Calculated properties

r2SCAN predicts that SmNiZn (P-62m, hexagonal) has an enthalpy of formation of -0.40 eV atom⁻¹.

r2SCAN predicts that Fe2Pt (Immm, orthorhombic) has a main component Vzz of the EFG tensor at Pt of 5.64 ×10²¹ V/m² and a platinum electric field gradient (EFG) asymmetry parameter of 0.21.

r²SCAN + spin-orbit coupling gives VCo3 (P63/mmc) a magnetocrystalline anisotropy constant of -0.29 MJ/m³ and a magnetic anisotropy ΔE of -0.019 meV per magnetic atom.

r²SCAN+rVV10 with HSE06 band edges predicts that a PbS (111)/Ca2AsI (0001) stack (remark: this method missed its lab check) has an Ec(PbS) - Ec(Ca2AsI) of -1.59 eV.

r²SCAN with HSE06 band edges gives a Ge-on-Hf antisite (Ge_Hf) in Hf3GeO8 (I-42m, tetragonal) (Wyckoff position 4d (0, 0.5, 0.25), growth conditions most favorable for the defect) (remark: further charges may be stable) a formation energy E_f of the defect with charge 0 for a Fermi level at the top of the valence band of 0.31 eV, a formation energy E_f of the defect with charge -1 for a Fermi level at the top of the valence band of 5.52 eV and a formation energy E_f of the defect with charge -2 for a Fermi level at the top of the valence band of 9.54 eV.

r²SCAN+rVV10 predicts that Ba6PdP2 (C2/m) has a Ba–P nearest-neighbor distance of 3.13 angstrom and a Ba–Pd nearest-neighbor distance of 3.16 angstrom.

r²SCAN with HSE06 band edges gives W on the Ta site (W_Ta) in cubic double perovskite Ba2YTaO6 (at the defect's most favorable μ limit) (remark: further charges may be stable; The perfect crystal gains by a distortion that a defect or a carrier set off in another calculation, so it is probably unstable at 0 K, and these numbers are for the undistorted form) a formation energy E_f of the defect with charge +1 for a Fermi level at the top of the valence band of -3.65 eV, a formation energy E_f of the defect with charge 0 for a Fermi level at the top of the valence band of 0.34 eV, a formation energy E_f of the defect with charge -1 for a Fermi level at the top of the valence band of 4.67 eV and a formation energy E_f of the defect with charge -2 for a Fermi level at the top of the valence band of 9.41 eV.

r²SCAN with HSE06 band edges gives S on the O site (S_O) in epsilon-Bi2O3 (8e site (0.13, 0.06, 0.83)) a (0/2−) CTL below the CBM of 0.06 eV.

r2SCAN predicts that MgZrPt4Zn2 (P4/mmm, tetragonal) has a main component Vzz of the EFG tensor at Pt of -15.4 ×10²¹ V/m² and a platinum electric field gradient (EFG) asymmetry parameter of 0.59.

r²SCAN+rVV10 gives Mg3Te2Se (Cc) a Mg root mean square displacement (1D RMSD) at 298 K of 0.134 angstrom, a Te root mean square displacement (1D RMSD) at 298 K of 0.125 angstrom and a Se root mean square displacement (1D RMSD) at 298 K of 0.120 angstrom.

r²SCAN with HSE06 band edges gives Ni on the Bi site (Ni_Bi) in Ba2Bi2O5 (P21/c, monoclinic) (at the defect's most favorable μ limit) a formation energy E_f of the defect with charge +3 for a Fermi level at the top of the valence band of -0.15 eV, a formation energy E_f of the defect with charge +2 for a Fermi level at the top of the valence band of 0.68 eV and a formation energy E_f of the defect with charge +1 for a Fermi level at the top of the valence band of 0.68 eV.

GW (G0W0 from r²SCAN) gives AgZnAsO4 (I-4, tetragonal) a computed VBM–CBM gap of 3.79 eV.